tetragonal MnAuHg (I4mm, #107)
functional: DFT (r2SCAN)
stabilization energy of the lowest collinear or noncollinear state relative to the ferromagnet: 0.0 meV per magnetic atom